Calculated properties

Co₂PdSi₂(100) in No. 127, d_slab = 6.6 Å by PET-OMat-S (machine-learned potential) → specific surface energy 2.05 J/m2
Cd₄S₄Se₃Zn₃ in No. 160, nitrogen replacing sulfur (site 3 of 4), substitution level 1/12 by MACE-MPA-0+D3(BJ) (machine-learned potential) → energy of substitution 2.78 eV
La₂Mn₄Sn₄Y in No. 71 by r2SCAN meta-GGA (remark: not the ground state) → electronic DOS in a window of about ±0.4 eV centered on the Fermi energy 0.701 states/eV per atom, spin polarization near the Fermi level -63.95 %, maximum spin magnetic moment on a single atom 4.129 μ_B, energy relative to the composition-weighted average of La₃Mn₄Sn₄ and Y₃Mn₄Sn₄ in their Immm forms 12.04 meV atom⁻¹
Cu2CdSiS4 in I-42m by HSE06 hybrid DFT → computed band gap 2.30 eV [lab value: Cu2CdSiS4 (orthorhombic, Pmn21): band gap 2.45 eV]
BiSc₇Se₂Te₂ in No. 1, dopants far apart by DFT-LDA (remark: doubtful: it includes the strain energy of another functional's geometry) → pairwise interaction energy ΔE_int (positive = repulsive) -2.156 eV
C₂Ca₂CoN₂ in No. 72, gallium replacing cobalt, substitution level 1/4 by r²SCAN+rVV10 → energy of substitution 2.55 eV
strontium selenite (SrSeO₃) in No. 11, (100)-oriented surface, d_slab = 8.4 Å by r2SCAN meta-GGA → ionization potential 5.45 eV
Br₂Cl₄Cs₂Mo in No. 139 by DFT (PBEsol) → electronic DOS in a window of about ±0.4 eV centered on the Fermi energy 0.429 states/eV per atom, spin polarization near the Fermi level 99.59 %, maximum spin magnetic moment on a single atom 1.425 μ_B